First-principles data

According to SevenNet-0 (machine-learned potential), ordered CdSn$_{0.5}$Ge$_{0.5}$O$_{3}$ (space group R3, #146) has a ΔH$_{f}$ of -1.46 eV/atom. According to vdW-DF, tetragonal perovskite strontium hafnate has a ΔH$_{f}$ of -3.69 eV/atom. When SrHfO3 (monoclinic) is measured, the formation enthalpy is -1827 kJ/mol. At the PET-OMat-S+D3(BJ) (machine-learned potential) level, MnHg$_{2}$S$_{3}$ (space group I$\bar{4}$m2, #119) shows a ΔH$_{f}$ of -0.35 eV/atom. According to DFT-LDA, a two-dimensional (2D) nanosheet of WSSe (remark: doubtful: it includes the strain energy of another functional's geometry) has a ΔH$_{f}$ of -0.75 eV/atom. At the r2SCAN meta-GGA level, ordered Hf$_{0.5}$Zr$_{0.5}$O$_{2}$ (space group P2$_{1}$, #4) (remark: doubtful: it includes the strain energy of another functional's geometry) shows a ΔH$_{f}$ of -3.84 eV/atom. According to r2SCAN meta-GGA, lithium fluoride (space group Pm$\bar{3}$m, #221) has a ΔH$_{f}$ of -2.91 eV/atom. Measurements on LiF (rock salt, Fm-3m) find a formation enthalpy of -146 kcal/mol. According to PET-OMAD-S+D3(BJ) (machine-learned potential), ordered Ge$_{0.2}$Si$_{0.8}$C (space group R3m, #160) has a ΔH$_{f}$ of -0.17 eV/atom. At the rev-vdW-DF2 level, Al$_{3}$As$_{3}$N$_{8}$ (space group Pm, #6) (remark: doubtful: it includes the strain energy of another functional's geometry) shows a ΔH$_{f}$ of -0.29 eV/atom.